Within optB88-vdW//rev-vdW-DF2, the reaction dmap* → CH3N(CH3)CH2C(CH3)O* + H* on Cu(111) (dmap: 1-dimethylamino-2-propoxide) (remark: not checked against measurements) is found to have a reaction energy E_rxn, non-interacting separate adsorbates of 0.74 eV.
Within r2SCAN+rVV10, cation–anion codoped Pca2₁ HfO2 (Al on 3.12% of cation sites, F on 1.56% of anion sites) (all stresses relaxed to zero, one SQS model Hf31AlO63F, homogeneous (not domain-wall) switching with polar and spacer layers swapped) (remark: not checked against measurements) is found to have an activation barrier for ferroelectric switching of 77.6 meV per formula unit, an E_reversed − E_initial (dopants fixed in place) of 14.6 meV per formula unit and a spontaneous polarization P_s (half the switched charge along c) of 50.2 μC/cm².
La-Ta co-doped m-Hf0.5Zr0.5O2 (P21/c), 3.12 cat% La and 3.12 cat% Ta (unstressed, disorder represented by a single Hf15Zr15LaTaO64 quasirandom cell) was studied in LDA, where its ⟨ε^S⟩, static relative permittivity equals 19.1, its smallest principal static relative permittivity, strain-clamped equals 15.5, its intermediate principal static κ at fixed strain equals 19.9 and its maximum principal static dielectric constant, strain-clamped equals 21.9.
Within r²SCAN, a Zn atom (bonded to 4 O; 3.03 Å from the defect) (the higher in coupling of 2 such) at interstitial H (charge -1; as H on metal; nearest metals Ga at 1.6 Å, Zn at 2.6 Å, Zn at 2.9 Å, Zn at 3.0 Å and Zn at 3.0 Å) in amorphous InGaZnO_x (In/Ga/Zn molar ratio 1/1/4) (remark: such values missed their lab check; a learned potential made the glass; usually not the lowest form at this charge) is found to have a zinc-67 quadrupolar coupling C_Q of 13.4 MHz and a η_Q of 0.71.
Within LDA, Te-substituted Hf0.5Zr0.5O2 (monoclinic, P21/c) with a Te cation fraction of 3.12% (unstressed, disorder represented by a single Zr16Hf15TeO64 quasirandom cell) is found to have a ⟨ε^S⟩, static relative permittivity of 19.2, a smallest principal static relative permittivity, strain-clamped of 15.9, an intermediate principal static κ at fixed strain of 20.1 and a maximum principal static dielectric constant, strain-clamped of 21.6.
Within r²SCAN, a Ga atom (bonded to 5 O; 3.41 Å from the defect) at an O vacancy holding one H (charge -1; as H on metal; the missing O was bonded to 3 Ga; nearest metals Ga at 1.6 Å, In at 1.8 Å, Ga at 2.1 Å, Ga at 3.1 Å and Ga at 3.4 Å) in non-crystalline In-Ga oxide of metal composition In:Ga = 1:5 (remark: such values missed their lab check; a learned potential made the glass; metals trap two of the electrons, and in HSE06 such forms are almost never as stable as charge +1) is found to have a ⁷¹Ga QCC (C_Q) of 12.4 MHz and a η_Q of 0.84.
the gas-phase reaction Cr(iPr-amd)3 + H2O → Cr(OH)(iPr-amd)2 + HiPr-amd (iPr-amd: N,N'-diisopropylacetamidinato) was studied in PBE0-D3(BJ), where its imaginary frequency of the transition state (absolute value) equals 139 cm⁻¹, its interatomic distance between oxygen and hydrogen in the transition state, for the bond that breaks equals 1.001 Å, its interatomic distance between chromium and nitrogen in the transition state, for the bond that breaks equals 2.758 Å, its interatomic distance between nitrogen and hydrogen in the transition state, for the bond that forms equals 1.645 Å and its interatomic distance between chromium and oxygen in the transition state, for the bond that forms equals 2.678 Å.
gaseous GaBr3(C2H4) (name: tribromo(ethylene)gallium) was studied in ωB97M-V//ωB97X-D3(BJ) (remark: not checked against measurements), where its vertical ionization potential equals 10.39 eV, its adiabatic ionisation energy equals 9.61 eV, its adiabatic EA equals 2.08 eV and its anion VDE equals 3.39 eV.
gaseous MoCp(NH2)2⁻ (triplet, anion of: diamido(cyclopentadienyl)molybdenum) was studied in B2GP-PLYP-D3(BJ)//ωB97X-D3(BJ) (remark: the singlet is spin-contaminated, so the true gap may differ much; a ground state's spin is unsure), where its electronic energy difference (singlet minus triplet) equals 0.01 eV.
Within PBE0-D3(BJ)//ωB97X-D3(BJ), the gas-phase dissociative electron attachment e⁻ + SH(OiPr) → S(OiPr)⁻ + H (remark: not checked against measurements) is found to have a thermodynamic energy threshold E_thr at 0 K of 1.58 eV.
A C atom (bonded to 3 H and C) of intact adsorbed BuOH on dehydrated a-SiO2 surface carrying free OH groups (1.4 per nm²) alongside strained, exposed Si atoms (adsorbate coverage of 0.69 per nm²) was studied in PBEsol ΔSCF on r2SCAN+rVV10 geometries (remark: its lab check passed, but had no case like this; one small patch, and a learned potential made the glass; the surface is metastable, as it has a lower form), where its C 1s XPS peak position on a binding-energy scale zeroed at the adsorbate-free surface's vacuum level and calibrated with one measured line equals 290.51 eV.
an extra Zn atom in amorphous Ta50Si20N30 (relaxed from the largest voids, mean over sites) was studied in RPBE on r2SCAN geometries (remark: not checked against measurements; a learned potential made the glass), where its E_sol (ref. bulk Zn) equals 0.86 eV.